Calculated properties

## Ba<sub>2</sub>VSe<sub>4</sub> [P2<sub>1</sub>/m]
r2SCAN results
ρ<sub>calc</sub>: 4.908 g/cm^3
average nearest-neighbor distance: 2.603 Å
a-axis length: 7.095 Å
unit cell dimension b: 6.954 Å
lattice parameter c: 9.304 Å
conventional-cell β: 109.0 °

## ZrGeO<sub>4</sub> [P4/nbm]
HSE06 results
ρ<sub>calc</sub>: 6.157 g/cm^3
average nearest-neighbor distance: 1.849 Å
a-axis length: 5.119 Å
lattice parameter c: 4.691 Å
mean bond length at the Ge site for 6-fold coordination: 2.046 Å
mean bond length at the Zr site for 6-fold coordination: 2.203 Å

## EuS<sub>2</sub> [Immm]
PBEsol results
ρ<sub>calc</sub>: 5.264 g/cm^3
average nearest-neighbor distance: 2.516 Å
a-axis length: 4.008 Å
unit cell dimension b: 5.424 Å
lattice parameter c: 12.54 Å
average distance from S to the nearest atom: 2.407 Å

## Ti<sub>3</sub>CoNi<sub>3</sub>Zn [Cm]
PBEsol results
ρ<sub>calc</sub>: 7.323 g/cm^3
average nearest-neighbor distance: 2.482 Å
mean bond length at the Co site for 8-fold coordination: 2.566 Å
mean bond length at the Ni site for 8-fold coordination: 2.533 Å

## Ba<sub>3</sub>Os<sub>2</sub>RuRh<sub>3</sub>P<sub>6</sub> [F222]
r2SCAN results
ρ<sub>calc</sub>: 7.671 g/cm^3
average nearest-neighbor distance: 2.545 Å
a-axis length: 5.640 Å
unit cell dimension b: 12.59 Å
lattice parameter c: 16.92 Å
mean bond length at the Ru site for 4-fold coordination: 2.335 Å

## ordered Mo<sub>0.5</sub>W<sub>0.5</sub>Ni<sub>4</sub> [P2/m]
r2SCAN results
ρ<sub>calc</sub>: 10.51 g/cm^3
average nearest-neighbor distance: 2.479 Å
a-axis length: 4.480 Å
unit cell dimension b: 2.577 Å
lattice parameter c: 10.37 Å
conventional-cell β: 98.43 °

## TaNbPd10Ag4 [Cmmm]
r2SCAN results
ρ<sub>calc</sub>: 11.72 g/cm^3
average nearest-neighbor distance: 2.752 Å
a-axis length: 5.648 Å
unit cell dimension b: 15.72 Å
lattice parameter c: 5.648 Å
mean bond length at the Nb site for 12-fold coordination: 2.765 Å

## Ge3Sn5 [I-42m]
r2SCAN results
ρ<sub>calc</sub>: 5.553 g/cm^3
average nearest-neighbor distance: 2.677 Å
a-axis length: 6.240 Å
lattice parameter c: 12.46 Å
mean bond length at the Sn site for 4-fold coordination: 2.724 Å

## La5TlSeS3 [Cm]
r2SCAN results
ρ<sub>calc</sub>: 6.343 g/cm^3
average nearest-neighbor distance: 2.978 Å
a-axis length: 13.60 Å
unit cell dimension b: 6.074 Å
lattice parameter c: 9.617 Å
conventional-cell β: 134.9 °

## ordered AgCNTe<sub>0.75</sub>S<sub>0.25</sub> [Pm]
r2SCAN results
ρ<sub>calc</sub>: 4.016 g/cm^3
average nearest-neighbor distance: 1.623 Å
a-axis length: 7.508 Å
unit cell dimension b: 4.575 Å
lattice parameter c: 11.44 Å
conventional-cell β: 91.24 °

## V<sub>2</sub>W<sub>2</sub>B<sub>3</sub>C [Cm]
r2SCAN results
ρ<sub>calc</sub>: 11.20 g/cm^3
average nearest-neighbor distance: 2.028 Å
a-axis length: 6.231 Å
unit cell dimension b: 5.995 Å
lattice parameter c: 4.367 Å
conventional-cell β: 110.9 °

## La<sub>4</sub>AgPdNi<sub>6</sub>As<sub>8</sub> [I-42m]
r2SCAN results
ρ<sub>calc</sub>: 8.006 g/cm^3
average nearest-neighbor distance: 2.584 Å
a-axis length: 6.107 Å
lattice parameter c: 19.15 Å
mean bond length at the Pd site for 4-fold coordination: 2.520 Å
mean bond length at the Ag site for 4-fold coordination: 2.578 Å

## Ni<sub>3</sub>AgAl<sub>4</sub> [Im-3m]
r2SCAN results
ρ<sub>calc</sub>: 6.353 g/cm^3
average nearest-neighbor distance: 2.553 Å
mean bond length at the Ni site for 8-fold coordination: 2.553 Å
mean bond length at the Ag site for 8-fold coordination: 2.553 Å

## Hf<sub>4</sub>Cu<sub>4</sub>Ge<sub>2</sub>Si<sub>2</sub>BiSb<sub>3</sub> [Fmm2]
r2SCAN results
ρ<sub>calc</sub>: 9.745 g/cm^3
average nearest-neighbor distance: 2.704 Å
a-axis length: 7.622 Å
unit cell dimension b: 7.623 Å
lattice parameter c: 20.46 Å
mean bond length at the Sb site for 8-fold coordination: 2.792 Å

## Pd<sub>6</sub>BC [P312]
r2SCAN results
ρ<sub>calc</sub>: 10.37 g/cm^3
average nearest-neighbor distance: 2.069 Å
a-axis length: 5.055 Å
lattice parameter c: 4.784 Å
mean bond length at the B site for 6-fold coordination: 2.099 Å
mean bond length at the C site for 6-fold coordination: 2.065 Å

## Ca<sub>3</sub>Cu<sub>3</sub>Ga<sub>6</sub>Sn<sub>2</sub>Si [C2]
r2SCAN results
ρ<sub>calc</sub>: 5.628 g/cm^3
average nearest-neighbor distance: 2.639 Å
a-axis length: 5.960 Å
unit cell dimension b: 10.92 Å
lattice parameter c: 9.467 Å
conventional-cell β: 107.7 °